Simulation summary

| crystal | space group | case | functional | result |
|---|---|---|---|---|
| C7H9NO2S | P1 | +1.5% biaxial strain in the (100) plane | SevenNet-0+D3(BJ) (machine-learned potential) | energy relative to the unstrained cell 0.390 meV/atom; mean in-plane stress, positive in tension 0.402 GPa |
| Co7 Ge1 | Fm3̄m | - | DFT-PBEsol | volume 10.7 Å³/atom |
| Hf2 Ni1 Si2 | C2/m | under biaxial strain of -2.4% in the (001) plane | DFT-r2SCAN | lattice constant a 9.433 Å; lattice constant b 3.762 Å; lattice constant c 9.483 Å; density 10.43 g/cm³; mean distance to the nearest neighbour 2.423 Å; shortest distance from Ni to its first shell of neighbours 2.226 Å |
| Ag1 Mo4 | I4/m | - | EAM (force field) | elastic constant C44 100.5 GPa; Poisson's ratio (Hill average) 0.280; longitudinal speed of sound in a polycrystal 5.659 km/s; transverse speed of sound in a polycrystal 3.130 km/s; elastic Debye temperature 410.6 K |